compound & space group & case & experimental value & method & remark & result \\
\hline
Mg$_{2}$AgAu & P4/mmm & - & - & PBE+D4 & - & atomic volume 17.8 A^3/atom \\
Ti$_{4}$CN(100) surface & I-4m2 & 8.3 Å film & - & DFT (PBE) & - & density of states N(E) averaged over approximately E$_{F}$ ± 0.2 eV 0.547 states/eV per atom \\
sodium antimonite(001) surface & C2/c & 10.9 Å film & - & vdW-DF-cx & - & conduction band minimum below the vacuum level 3.01 eV \\
gallium phosphide & R-3m & - & GaP (zincblende, F-43m): smallest direct gap = 2.78 eV (300 K, at zone centre) & r2SCAN meta-GGA & - & theoretical smallest valence-to-conduction band gap at the same k-point 1.573 eV \\
TiVCo$_{2}$Si$_{2}$(100) surface & Pmn2$_{1}$ & 5.4 Å film & - & DFT (PBE) & - & avg. NN distance r$_{NN}$ 2.326 Å; film thickness (nucleus to nucleus) 4.285 Å; minimum nearest-neighbour distance 2.219 Å \\
rock salt magnesium selenide(001) surface & Fm-3m & 5.4 Å film & - & r2SCAN meta-GGA & - & surface energy γ 0.34 J/m^2 \\
HfGeO4 & P2/c & - & - & DFT (PBEsol) & - & minimum nearest-neighbour distance 1.887 Å \\
Rb$_{2}$LiFeF$_{6}$(11-20) surface & P-3m1 & 9.1 Å film & - & DFT (PBEsol) & doubtful: it includes the strain energy of another functional's geometry & surface energy γ 0.31 J/m^2 \\
Rb4B4Se9S3 & P1 & - & - & MS2 & doubtful: it includes the strain energy of another functional's geometry & E$_{form}$ -0.69 eV per atom \\
AlBN$_{2}$(010) surface & Pmc2$_{1}$ & 20.1 Å film & - & MACE-MPA-0 (machine-learned potential) & - & surface energy γ 2.26 J/m^2 \\
SnGeSe$_{2}$ & - & nanosheet & - & DFT-LDA & - & conduction band minimum below the vacuum level 3.64 eV \\
4H-silicon carbide & - & neutral carbon interstitial, 32-atom cell, C-rich & - & LAK & doubtful: it includes the strain energy of another functional's geometry & formation energy E$_{f}$ 6.95 eV \\
CSi$_{4}$(010) surface & C2/m & 3.5 Å film & - & r2SCAN meta-GGA & - & surface energy γ 0.88 J/m^2 \\
zirconium titanate & P2/c & neutral missing zirconium atom, 36-atom cell & - & DFT (PBE) & - & total spin magnetic moment of the cell 0.000 Bohr magnetons; largest on-site spin moment 0.000 Bohr magnetons \\
paraelectric lithium niobate & - & - & LiNbO3 (trigonal, R3c): band gap = 4.2 eV (single crystal) & PBE0@PBE & - & theoretical E$_{gap}$ 5.13 eV \\
BeZnS$_{2}$ & P3m1 & neutral beryllium-on-sulfur antisite (next to 3 Be and 1 Zn), under -3% of biaxial strain in the (0001) plane, 36-atom cell & - & DFT (PBE) & - & average outward movement of the atoms coordinating the defect site 0.113 Å; largest displacement magnitude among host-lattice atoms 0.207 Å \\